Calculated properties

[SCAN] Ag₂ZnMgCs₂S₄ (C222, No. 21): theoretical band gap = 2.6 eV
[HSE12] IrRh2Al3 (P4/mmm): theoretical band gap = 0.0 eV
[hybrid DFT (HSE06)] Li3LaAs2 (P-3m1), (10-10) surface, 18.7 Å film: theoretical band gap = 0.8 eV
[optB88-vdW] (001)-oriented Bi₂In₂Au₃ surface (C2/m, No. 12), thickness t = 11.5 Å: theoretical band gap = 0.0 eV
[hybrid DFT (HSE06)] (100)-oriented MoTi₃C₄ surface (I4/mmm, No. 139), thickness t = 8.6 Å: theoretical band gap = 0.0 eV
[HSE12s] (001)-oriented Ba₂Si surface (Pnma, No. 62), thickness t = 10.0 Å: theoretical band gap = 0.3 eV
[DFT (r2SCAN)] Pb₃GeSi₁₄C₂ (Pm, No. 6): theoretical band gap = 0.0 eV
[PBEsol+DMFT] (101)-oriented AlMn surface (P4/mmm, No. 123), thickness t = 6.4 Å: theoretical band gap = 0.0 eV
[r2SCAN+rVV10] (311)-oriented AlPt₃ surface (Pm-3m, No. 221), thickness t = 7.0 Å: theoretical band gap = 0.0 eV
[MGGAC] BeP2 (P41212): theoretical band gap = 1.9 eV
[HSEsol] Ta2VMo3 (P4/mmm), (101) surface, 9.0 Å film: theoretical band gap = 0.0 eV
[WC] TiZrSi₂O₈ (I-4, No. 82): theoretical band gap = 2.5 eV
[hybrid DFT (HSE06)] (11-20)-oriented Ti₂PBi surface (P6₃/mmc, No. 194), thickness t = 9.1 Å: theoretical band gap = 0.0 eV
[HSE12s] RbBeCl3 (Cmc21), (010) surface, 20.6 Å film: theoretical band gap = 6.5 eV
[MS0] HfTi3Ru2 (Amm2): theoretical band gap = 0.0 eV
[rVV10] ZrS2Br2 (P-1), sheet, 2 layers: theoretical band gap = 1.5 eV
[MGGAC] ZrTi2SnSe8 (C2/m), sheet, 1 layer: theoretical band gap = 0.0 eV
[HSEsol] SnIn₂SrO₆, (11-20) slab, approximately 11 Å thick, indexed in the ordered unit cell, with Se on the outermost O sites: theoretical band gap = 2.5 eV
[DFT (LDA)] In5Sn (R32), (10-10) surface, 4.9 Å film: theoretical band gap = 0.0 eV
[hybrid DFT (HSE06)] (001)-oriented GeSi₃ surface (Pmmn, No. 59), 21.9 Å slab, dangling bonds saturated with H: theoretical band gap = 1.3 eV
[hybrid DFT (HSE06)] (11-20)-oriented Li₆NCl₃ surface (P-3m1, No. 164), thickness t = 3.6 Å: theoretical band gap = 2.2 eV
[hybrid DFT (HSE06)] Sc3Zn2Ga (P4/mmm), (110) surface, 7.0 Å film: theoretical band gap = 0.0 eV
[DFT (PBEsol)] AuAgK₄Br₁₀ (P4mm, No. 99): theoretical band gap = 0.3 eV
[hybrid DFT (HSE06)] (100)-oriented InAu₂Lu₂ surface (P4/mbm, No. 127), thickness t = 7.7 Å: theoretical band gap = 0.0 eV